DFT results

PBEsol+DMFT predicts that a Zn atom occupying an Al lattice site (next to 6 Al and 6 Mn) in MnAl2 in Cmcm, #63 (1 in 24) (remark: not the ground state) has a largest persistent d-electron local moment in the paramagnet of 2.121 Bohr magnetons and a max. d-shell μ_inst of 2.679 Bohr magnetons.
HSE12s gives the (001) surface of Ba5P4 in Cmce (16.7 Å film) an ionization energy of 2.29 eV.
DFT-HSE06 predicts that Mg2SiO4 in P-3m1 has an a of 5.947 Å and a unit-cell parameter c of 4.775 Å.
DFT-PBEsol predicts that Cl substituting for Se (site 1 of 2) in Cd2HgSeTe2 in P3m1 (1 in 6) has a substitutional energy of 0.22 eV.
rVV10 gives SrInBF6 in P1, #1 an a of 4.494 Å, a lattice constant b of 4.953 Å, a unit-cell parameter c of 7.458 Å, a theoretical density of 3.484 g/cm3, a mean NN distance of 1.819 Å and an average interlayer spacing of 7.416 Å.
PET-MAD-S 1.6 (machine-learned potential) predicts that a Ti atom occupying an As lattice site in Ag3AsO4 in P-43n, #218 (1 in 4) has a substitutional energy of -4.36 eV.
DFT-PBEsol predicts that MnPtCu2 (100) in I4/mmm, #139 (3.7 Å film) (remark: doubtful) has an average DOS within approximately ±0.2 eV of the Fermi level of 0.511 states/eV per atom and a spin polarization near E_F of -32.92 %.
SevenNet-0 (machine-learned potential) predicts that a neutral Mg vacancy in MgZn2Te3 in Cmc2_1, #36 (24-atom cell, from the pure elements) has a formation energy of 2.44 eV.
PBEsol+SOC gives a Ca atom occupying an Y lattice site (site 1 of 2) in LaY2Sc3O9 in P1, #1 (1 in 4) a cell spin magnetic moment of 0.988 Bohr magnetons, a highest spin magnetic moment among all atomic sites of 0.392 Bohr magnetons and a magnitude of the largest atomic orbital magnetic moment of 0.003 Bohr magnetons.
DFT-r2SCAN gives TiRhCoSn (110) in F-43m, #216 (6.5 Å film) (remark: not the ground state; doubtful) a highest spin magnetic moment among all atomic sites of 1.611 Bohr magnetons.
DFT-r2SCAN gives Sb substituting for Sn in In3SnBi in P-1 (1 in 6) a substitutional energy of -0.26 eV.
DFT-HSE06 gives AuSnInSe3 in Cmcm, #63 an a of 3.999 Å, a lattice constant b of 14.62 Å, a unit-cell parameter c of 10.71 Å, a theoretical density of 7.080 g/cm3, a mean NN distance of 2.609 Å and a closest atom–atom distance of 2.455 Å.
DFT-PBEsol predicts that the (001) surface of Nb6Mo5Pt in Immm (20.3 Å film) has an average DOS within approximately ±0.2 eV of the Fermi level of 0.702 states/eV per atom.
DFT-r2SCAN predicts that an As atom occupying a Se lattice site (next to 1 Cu and 2 Sb) in BaCu2Sb2Se6 in P-1, #2 (1 in 18) has a substitutional energy of 1.30 eV.
HSEsol predicts that HgP2 (100) in P4_32_12, #96 (7.9 Å film) has an ionization energy of 4.85 eV.
r²SCAN+D3(BJ)-ATM gives Ag9Cu (110) in Pmmm, #47 (6.9 Å film) (remark: doubtful) an average DOS within approximately ±0.2 eV of the Fermi level of 0.237 states/eV per atom.
SCAN0 gives InGa2Al5N8 in P3m1 a calculated maximum bandgap in the neighbourhood of the Fermi energy of 3.622 eV and a calculated energy separation between the highest filled and lowest empty states of 3.622 eV.
PBEsol+DMFT predicts that a sheet of VTe4 in P4/nbm (1 layer) has a largest persistent d-electron local moment in the paramagnet of 1.594 Bohr magnetons and a max. d-shell μ_inst of 2.276 Bohr magnetons.
DFT-r2SCAN gives a Ti atom occupying a Mo lattice site in tetragonal SrMoO4 (1 in 4) (remark: doubtful) a highest spin magnetic moment among all atomic sites of 0.697 Bohr magnetons.
PET-MAD-S 1.6 (machine-learned potential) gives AlInN2 in Cmmm, #65 a Voigt–Reuss–Hill shear modulus of 75.46 GPa, a Young's modulus (Voigt–Reuss–Hill average) of 196.3 GPa, a formation energy referenced to the P42/mnm phases of AlN and InN of 41.83 meV per atom, a polycrystalline Poisson's ratio ν (Hill average) of 0.301, a hardness (Vickers, empirical estimate) of 11.39 GPa and a polycrystalline longitudinal sound velocity of 7.077 km/s.
r²SCAN+D3(BJ) predicts that ZrPt5As in P4/mmm, #123 has an average DOS within approximately ±0.4 eV of the Fermi level of 0.392 states/eV per atom.
DFT (LDA) gives La2PtGa in P2_1/m, #11 an average DOS within approximately ±0.2 eV of the Fermi level of 0.957 states/eV per atom.
DFT-HSE06 gives a neutral O vacancy (next to 2 Mg and 2 Ti) in MgTiO3 in P-1, #2 (30-atom cell) a calculated maximum bandgap in the neighbourhood of the Fermi energy of 3.285 eV and a calculated energy separation between the highest filled and lowest empty states of 2.035 eV. Measurements on undoped MgTiO3 (geikielite, R-3) find a band gap of 3.7 eV.
rev-vdW-DF2 predicts that a 2D slab of TiBr2 in C2/m, #12 (3 layers) has an ionization energy of 4.51 eV.
DFT-HSE06 gives a Li atom occupying an Ag lattice site in AuAgIn4 in P4/mmm, #123 (1 in 4) an average DOS within approximately ±0.4 eV of the Fermi level of 0.303 states/eV per atom.
SevenNet-0 (machine-learned potential) predicts that PdAu5Cu8 in Cmmm, #65 (remark: doubtful: the cell and its end members may not have kept one structure) has a formation energy referenced to the I4/mmm phases of Au3Cu4 and Pd3Cu4 of -24.39 meV per atom.
HSE12 predicts that a 2D slab of InNbO3 in R-3, #148 (1 layer) has a calculated minimum direct band gap of 3.656 eV.
DFT-PBEsol gives RbAuS2 in Cmcm an enthalpy of formation of -0.59 eV per atom.
optB88-vdW gives neutral antisite Sn on the Rh sublattice (site 3 of 3) in La2Rh4CuSn3 in P-4m2, #115 (30-atom cell) an average DOS within approximately ±0.4 eV of the Fermi level of 0.560 states/eV per atom.
DFT-r2SCAN predicts that scheelite-type RbO4I (001) (9.7 Å film) has a surface energy per unit area of 0.18 J m⁻².
DFT (LDA) predicts that Al4Sb3P in Imma (remark: doubtful: it includes the strain energy of another functional's geometry) has an enthalpy of formation of -0.16 eV per atom.
DFT-HSE06 predicts that MgCu2I4 in I-42m has a Voigt–Reuss–Hill shear modulus of 9.14 GPa, a Young's modulus (Voigt–Reuss–Hill average) of 23.84 GPa, an elastic stiffness coefficient c11 of 28.91 GPa, an elastic stiffness coefficient c12 of 18.08 GPa, an elastic stiffness coefficient c13 of 16.05 GPa and an elastic stiffness coefficient c33 of 25.54 GPa.